Computed values

Formula & Case & Method & Remark & Result \\
\hline
silicon impurity diffusion along the Σ7 [1̄11](321) STGB of FCC rhodium & - & DFT (r2SCAN) & this method missed its lab check; may depend on the cell's width & migration barrier of the Si interstitial or interstitialcy (along [-111]) 2.11 eV \\
Si diffusion along the coincidence interface of Cu(111) with bcc Ta(110) & near-coincidence match 14:10, rotated through 10.2°, Ta layer strained in plane by 3.1% and -2.7% & RPBE & the same calculation in r2SCAN missed its lab check; an idealized interface & migration barrier of the Si interstitial or interstitialcy (along [-101]) 0.97 eV; migration barrier of the Si interstitial or interstitialcy (along [1-21]) 0.97 eV \\